Simulation summary

- cubic C (No. 227), (110)-oriented surface, d_slab = 6.3 Å, hydrogen termination: RPBE ionization energy 3.39 eV
- cubic ordered Sn0.5Ge0.5 (No. 216), (110)-oriented surface, d_slab = 11.0 Å, hydrogen termination: LDA ionization energy 4.61 eV